Calculated properties

- second intermediate in the aqueous cleavage of the Hf-O bond of Hf(OH)F2-OHf(OH)3 (a cluster model of HfO2) by HF with H3O⁺, 3 further explicit waters, etchant at 1 mol/L, its parts already together, a path on which the metal first binds the new group; at this point: with the bond whole and a new group other than water on the metal: ωB97M-V/SMD//B3LYP-D4 Hf-O Wiberg bond order (bond to the leaving group) 0.49, intrinsic atomic orbital charge on the central Hf 1.91 e, intrinsic atomic orbital charge on the leaving O -0.81 e
- amorphous multicomponent oxide with In, Ga and Zn cations in a mole ratio of 1:1:2, O atom (bonded to 1 Ga and 2 Zn; 3.96 Å from the defect) at an O vacancy holding one H (charge -1; as H on metal; the missing O was bonded to 1 In, 1 Ga and 2 Zn; nearest metals In at 1.7 Å, Zn at 2.1 Å, Zn at 2.2 Å, Ga at 2.6 Å and Ga at 3.5 Å): DFT-r2SCAN (remark: not checked against measurements; a learned potential made the glass; metals trap two of the electrons, and in HSE06 such forms are almost never as stable as charge +1; without the cell's charged background, about 0.2 eV higher per unit of positive charge; with the core hole its sign may differ) initial-state O 1s binding-energy shift (relative to its element's mean in the defect-free film) -0.54 eV, initial-state O 1s binding-energy shift (relative to the same atom without the defect) -0.12 eV
- CpAl(N(CH3)2)2 on Al/Ru-terminated RuAl(110): r2SCAN+rVV10//rev-vdW-DF2 (remark: the same calculation in rev-vdW-DF2 missed its lab check; an adsorbate's ring lies on the surface, and has nearly left its metal; the slab's lower magnetic state isn't used) formation energy (against Al(N(CH3)2)2Cp(g)) -4.49 eV, formation energy (against Al(s), CH4(g), NH3(g) and H2(g)) 5.96 eV
- InGaZnO4 quenched into the amorphous state at 3 K ps⁻¹, O atom (neighbours Ga at 1.89 Å (which has 5 O), Zn at 2.05 Å (4 O), Zn at 2.10 Å (5 O), In at 2.19 Å (4 O)), pristine structure from quench run 7, 1 eV line broadening, absolute energy scale set by the measured peak of ZnO: LAK with a full core hole on r2SCAN geometries (remark: such values missed their lab check; a learned potential made the glass) onset of the O K-edge absorption (where the cross-section reaches 0.25 Mb) 531.59 eV, centroid of the O K-edge absorption (over 528 to 548 eV) 538.50 eV, peak energy of the O K-edge absorption (1st of 2 peaks) 534.8 eV, peak energy of the O K-edge absorption (2nd of 2 peaks) 542.7 eV
- hydrogen-terminated silicon (110) surface with a single hydrogen atom on every outermost silicon atom, ordered monolayer of the alkyne C6H10 (Si-H* + R-C≡CH → Si-CH=CHR*, R = butyl): rev-vdW-DF2 (remark: not checked against measurements; a small difference, which magnifies errors) reaction energy per added molecule (on going from 3.19 to 4.79 per nm², negative if favourable) -2.1 eV
- nickel monoaluminide (space group Pm-3m), H-O pair (interstitial H and O off-centre on a vacant Ni site), CsCl-type structure, 108-site supercell, separation 2.47 Å, 2 shared host neighbours, H with 2 Ni and 2 Al neighbours, O with 4 Al and 1 Ni neighbours: PBEsol on rescaled r2SCAN geometries (remark: not checked against measurements; the lone H has another site of nearly the same energy; may include binding to the vacancy beside O) binding energy (positive if they attract) 0.086 eV
- gaseous InMe(OtBu), name: (tert-butoxo)(methyl)indium: G0W0@ωB97X-D3(BJ)//ωB97X-D3(BJ) (remark: not checked against measurements) binding energy of occupied level 1 (counted from the highest, with levels of like energy grouped) 7.4 eV, binding energy of occupied level 2 (counted from the highest, with levels of like energy grouped) 9.2 eV, binding energy of occupied level 3 (counted from the highest, with levels of like energy grouped) 9.3 eV, binding energy of occupied level 4 (counted from the highest, with levels of like energy grouped) 9.8 eV, binding energy of occupied level 5 (counted from the highest, with levels of like energy grouped) 10.8 eV, binding energy of occupied level 6 (counted from the highest, with levels of like energy grouped) 11.4 eV
- interstitial O in amorphous In-Ga-Zn oxide (In:Ga:Zn = 1:3:2), mean over sites: HSE06 (relaxed in HSE06) + transition-state theory with r2SCAN prefactors (remark: a learned potential made the glass; not checked against measurements; it may sooner change its charge at most sites; a lower hop is often missed) log10 of the lowest-barrier hop's rate per second (charge 0, the O-O bond passes to another pair of O, at 100 °C) -6.3, log10 of the lowest-barrier hop's rate per second (charge 0, the O-O bond passes to another pair of O, at 250 °C) -0.8, log10 of the lowest-barrier hop's rate per second (charge 0, the O-O bond passes to another pair of O, at 400 °C) 2.3
- wurtzite GaN (space group P63mc), S on N's site next to a vacancy of Ga, charge +1, C3v symmetry: HSE06 at r2SCAN's lattice (remark: the ground state's spin is unsure) mean distance from S to 3 Ga neighbours (for the defect's S) 2.293 Å
- zirconium(IV) silicate (space group I4_1/amd), Y(Zr), charge +1, spin 1, about C1 symmetry, nucleus: Zr with 8 O at 2.06 to 2.31 Å, 7.08 Å from the atom with the most spin: DFT-HSE06 quadrupole coupling eQVzz/h of ⁹¹Zr -22.3 MHz, field-gradient asymmetry η 0.55, net spin on the atom (in its Voronoi cell) -0.014 electrons, net s spin on the atom (in its PAW sphere) -0.002 electrons, net p spin on the atom (in its PAW sphere) -0.001 electrons, net d spin on the atom (in its PAW sphere) -0.010 electrons
- adsorbed SiCl on tetragonal WSi2(112) (Si termination, 12.1 O/nm² preadsorbed), slab area 1.24 × 10⁻¹⁴ cm² per cell: rev-vdW-DF2 (remark: the surface itself rearranges; the layer rearranges into a higher form than its reference, and a lower one may exist; an adsorbed state may be short-lived; may include a further rebuilding of the surface) shortest bond from adsorbate Si to surface Si 2.35 Å, shortest bond from adsorbate Si to surface W 2.63 Å, Si-Cl bond length within the adsorbate 2.13 Å
- alpha-quartz silicon(IV) oxide, Na(i)–Mg(Si) center, charge -1, atom: Na with 7 O at 2.14 to 2.74 Å and 1 Mg at 2.63 Å, part of the defect: PBEsol ΔSCF on r2SCAN geometries (remark: such values missed their lab check, which had only other elements) core-level Na 1s binding-energy shift (relative to interstitial Na at charge +1) -2.53 eV
- 8-cation-layer free-standing (100) slab of NaCl-type ZnO (Fm-3m), cell: 2×2, cell area: 36 Å², H2O uptake: 2 per face per cell: PBEsol on r2SCAN+rVV10 geometries (remark: the same calculation in r2SCAN+rVV10 missed its lab check) surface energy (mean of both faces, relative to the crystal and free H2O at 0 K) 0.12 J/m2, energy change from the bare film (per H2O taken up, negative if favorable) -0.693 eV
- polar orthorhombic (Pca21) Hf0.75Zr0.25O2 with Ga on 6.25% of the cation sites and compensating vacancies on 1.56% of the O sites, zero stress, single Hf23Zr7Ga2O63 SQS, homogeneous polarization switching via Pbcm, O ions crossing the cation planes: HSE06 on r2SCAN+rVV10 geometries (remark: not checked against measurements) switching barrier 176.4 meV per formula unit
- amorphous SiOCN network in which 11% of the atoms are hydrogen (simulation cell Si40O40N18C10H14), reaction Si-C + HCl → Si-Cl + H-C of one molecule with one Si-C bond, at one 2.02 Å bond picked as typical, with the attacked Si bonded to 2 O and 2 C, and the leaving C to 4 Si at angles of 100°, 110° and 122° to the bond, at the transition state: r2SCAN+rVV10 (remark: the glass is a bond-switching model; other bonds change too; the highest of 2 saddles) imaginary wavenumber with the rest of the glass held still 236 cm-1, distance from the attacked Si to the leaving C 3.76 Å, distance from the attacked Si to the molecule's Cl 2.27 Å, distance from the molecule's Cl to the transferred H 3.07 Å, distance from the leaving C to the transferred H 2.20 Å
- MgO (space group Fm-3m), B on Mg's site next to Sc on Mg's site, charge +2: DFT-r2SCAN (remark: such values missed their lab check) initial-state O 1s binding-energy shift from the perfect crystal (mean over 2 atoms 3.7 Å from the defect's centre) 0.88 eV, initial-state O 1s binding-energy shift from the perfect crystal (one atom 4.4 Å from the defect's centre) 0.79 eV
- platinum dialuminide (space group Fm-3m), P interstitial migration, in its equilibrium configuration P kicks out a host Pt atom and occupies its site: PBEsol + harmonic transition-state theory on rescaled r2SCAN geometries and vibrations (remark: not checked against measurements; the lowest interstitial has a host atom off its site, which may take a high barrier to reach; in the undisturbed crystal it would dissolve less, bind to vacancies much more strongly and perhaps move faster; reaching this path from the most stable site may cost more) log10 of the diffusivity in m²/s (100 °C) -35.3, log10 of the diffusivity in m²/s (400 °C) -22.5, log10 of the diffusivity in m²/s (800 °C) -16.5, activation energy of diffusion (Arrhenius slope at 400 °C) 2.13 eV, log10 of the diffusion prefactor D0 in m²/s (400 °C) -6.5
- GaAl3P4 (space group P-43m), Re on Ga's site, an ordered alloy: DD-RSH-CAM (remark: spin-orbit coupling matters here, and is left out; less sure for a partly filled d or f shell) transition level above valence band (+2/+1) 0.37 eV, transition level below conduction band (+2/+1) 2.09 eV, transition level above valence band (+1/0) 0.94 eV, transition level below conduction band (+1/0) 1.52 eV, transition level above valence band (0/-1) 2.23 eV, transition level below conduction band (0/-1) 0.23 eV
- corundum (aluminum(III) oxide), Mo(Al), spin magnetic moments of 2 and 1 μB in charge states -1 and -2, respectively: HISS (remark: such values missed their lab check) emission width at 0 K (hole capture at charge -2) 0.72 eV
- Si2N2O (space group Cmc21), Ni on Si's site, charge +1, spin 5/2, about C1 symmetry, nucleus: Ni with 1 O at 1.75 Å and 3 N at 1.85 to 1.89 Å, part of the defect and with the most spin: DFT-HSE06 net spin on the atom (in its Voronoi cell) 1.981 electrons, net s spin on the atom (in its PAW sphere) -0.006 electrons, net p spin on the atom (in its PAW sphere) 0.028 electrons, net d spin on the atom (in its PAW sphere) 1.905 electrons
- indium gallium oxide (amorphous, 1 In per 5 Ga), O atom (bonded to 3 Ga; 2.65 Å from the defect) at an O vacancy (charge 0; the missing O was bonded to 3 Ga; nearest metals Ga at 1.5 Å, Ga at 1.6 Å, Ga at 2.3 Å, In at 3.5 Å and Ga at 3.7 Å): DFT-r2SCAN (remark: not checked against measurements; a learned potential made the glass; with the core hole its sign may differ) initial-state O 1s binding-energy shift (relative to its element's mean in the defect-free film) 0.03 eV, initial-state O 1s binding-energy shift (relative to the same atom without the defect) 0.21 eV
- freestanding anatase-phase (I41/amd) TiO2 nanosheet with (101) faces and 6 cation layers, 2×1 lateral cell (39 Å²), no adsorbates, 1 substitutional Zn at Ti sites and 1 V_O, dopants in the subsurface cation layer: r2SCAN+rVV10 (remark: not checked against measurements) solution energy (taking up wurtzite ZnO and giving off rutile TiO2) 1.704 eV per Zn, change on doping in the vacuum-level step (face near the dopants minus far face) -0.32 eV
- indium zinc oxide (amorphous, 1 In per 2 Zn), Zn atom (bonded to 4 O at 1.96 to 2.02 Å), quenched structure 3, no defects: LAK on r2SCAN geometries (remark: such values missed their lab check; a learned potential made the glass; the sign means little, as η is near 1) quadrupole coupling C_Q of ⁶⁷Zn 11.6 MHz
- rhombohedral lanthanum aluminium oxide (space group R-3c), Ca(La), spin magnetic moments of 2 and 1 μB in charge states +1 and 0, respectively: DD-r2SCAN transition level above valence band (+1/0) 0.54 eV, transition level below conduction band (+1/0) 5.71 eV